## Sb3AsS6 [P21/m], sheet, 2 layers
rVV10 results
cleavage energy E_cl: 0.51 J m⁻²

## HPbOI [C2/m], sheet, 3 layers
rVV10 results
cleavage energy E_cl: 0.54 J m⁻²

## CaS2C2O6F6 [R-3], sheet, 2 layers
DFT (LDA) results
cleavage energy E_cl: 0.23 J m⁻²

## CrGe2F6 [P-1], nanosheet, 2-layer
r²SCAN+rVV10 results
cleavage energy E_cl: 0.22 J m⁻²

## MgMoF6 [C2/m], nanosheet, 2-layer
r²SCAN+D3(BJ)-ATM results
cleavage energy E_cl: 0.25 J m⁻²

## Nb2IrS6 [C2/m], sheet, 1 layer
rev-vdW-DF2 results
cleavage energy E_cl: 0.36 J m⁻²

## NbWS3Se [Pm], sheet, 1 layer
rVV10 results
cleavage energy E_cl: 0.49 J m⁻²

## SbSe2 [P-3m1], nanosheet, 2-layer
r²SCAN+rVV10 results
cleavage energy E_cl: 0.32 J m⁻²

## MgPb2I6 [C2/m], sheet, 2 layers
r²SCAN+D3(BJ) results
cleavage energy E_cl: 0.17 J m⁻²

## MgMn2Cl6 [C2/m], sheet, 1 layer
r²SCAN+rVV10 results
remark: not the ground state
cleavage energy E_cl: 0.19 J m⁻²

## Sn4GeSSe9 [Cm], sheet, 2 layers
rVV10 results
cleavage energy E_cl: 0.41 J m⁻²

## ordered ReS0.5Te1.5 [P-1], nanosheet, 1L
rVV10 results
cleavage energy E_cl: 0.44 J m⁻²